Computed values

With r2SCAN, we obtain for ZrNb (space group Pm-3m) a volume per atom of 20.2 A^3/atom.
With PET-OMAD-S (machine-learned potential), we obtain for the molybdenum tungsten nitride MoWN₂ (space group P-6m2, No. 187) a volume per atom of 11.5 A^3/atom.